{"formula": "ZnAs2", "sg": "P21/c", "case": "(001) surface, 3.9 Å film", "xc": "GGA-PBEsol", "electron affinity [eV]": 4.55}
{"formula": "Zn5Hg2Te7", "sg": "I-4m2", "case": "Bi-on-Zn substitution (Bi_Zn) (site 1 of 3), sublattice concentration 1/10", "xc": "r²SCAN", "unit-cell parameter a [Å]": 4.454, "lattice constant c [Å]": 44.90, "⟨d⟩ from the doped site to its 4 NNs [Å]": 3.037, "per-atom volume change ΔV/V0 [%]": 4.516}
{"formula": "Pb3GeSi4C4Sn4", "sg": "C2", "xc": "SevenNet-0 (machine-learned potential)", "remark": "doubtful: it relaxed to a cell whose proportions differ from the given one's by over 8%", "volume [Å3/atom]": 20.8}
{"formula": "(001) Ti5Se4 surface", "sg": "I4/m", "case": "3.4 Å thick film", "xc": "HSEsol", "remark": "doubtful: it includes the strain energy of another functional's geometry", "surface energy per unit area [J m-2]": 1.31}